{"compound": "Ti4InBiN2", "space_group": "#187", "system": "B_{N} center, 1-in-8 replacement", "method": "DFT (r2SCAN)", "mean density of states in a window of roughly ±0.4 eV centred on E_F [states/eV per atom]": 0.612}
{"compound": "LaAuAl", "space_group": "#44", "method": "HISS", "mean density of states in a window of roughly ±0.4 eV centred on E_F [states/eV per atom]": 0.435}
{"compound": "Sr2ZnGa4Ge3", "space_group": "#115", "method": "DFT (PBEsol)", "mean density of states in a window of roughly ±0.4 eV centred on E_F [states/eV per atom]": 0.287}
{"compound": "L12 Fe3Pt", "method": "HSE12", "remark": "doubtful: the cells may be in different spin or electronic states, so their differences needn't come from the stated change", "mean density of states in a window of roughly ±0.4 eV centred on E_F [states/eV per atom]": 0.551, "DOS spin polarization near E_F [%]": -71.59}
{"compound": "LaAg4", "space_group": "#63", "method": "DFT (r2SCAN)", "mean density of states in a window of roughly ±0.4 eV centred on E_F [states/eV per atom]": 0.562}
{"compound": "LaRuFeSi2", "space_group": "I-4m2", "system": "Zr substituting for La, 1 in 5", "method": "WC", "mean density of states in a window of roughly ±0.4 eV centred on E_F [states/eV per atom]": 0.691}
{"compound": "Co3GaAl3", "space_group": "R-3m", "system": "In substituting for Ga, 1 in 4", "method": "DFT (PBEsol)", "mean density of states in a window of roughly ±0.4 eV centred on E_F [states/eV per atom]": 0.545, "DOS spin polarization near E_F [%]": 6.55, "net magnetic moment of the simulation cell (spin only) [Bohr magnetons]": 2.837, "largest single-site spin moment (m_max) [Bohr magnetons]": 0.300}
{"compound": "Y3RhPd2In2Sn", "space_group": "#8", "system": "V_{Y}^0 center (site 2 of 2), 27-atom supercell", "method": "DFT (r2SCAN)", "mean density of states in a window of roughly ±0.4 eV centred on E_F [states/eV per atom]": 0.620}
{"compound": "cubic SrFeO3", "system": "Co_{Fe} center, 1-in-8 replacement", "method": "vdW-DF2", "mean density of states in a window of roughly ±0.4 eV centred on E_F [states/eV per atom]": 0.318, "DOS spin polarization near E_F [%]": -37.18, "largest single-site spin moment (m_max) [Bohr magnetons]": 2.735}
{"compound": "beta-Ti3Au", "space_group": "Pm-3n", "system": "Ta substituting for Au, 1 in 8", "method": "hybrid DFT (HSE06)", "mean density of states in a window of roughly ±0.4 eV centred on E_F [states/eV per atom]": 0.769}
{"compound": "MgRh3B", "space_group": "#221", "system": "Ga_{B} center, 25% Ga doping", "method": "mBEEF", "mean density of states in a window of roughly ±0.4 eV centred on E_F [states/eV per atom]": 0.698}
{"compound": "NbW2Mo3", "space_group": "#65", "system": "V_{W}^0 center, 36-atom supercell", "method": "r²SCAN+rVV10", "mean density of states in a window of roughly ±0.4 eV centred on E_F [states/eV per atom]": 0.548}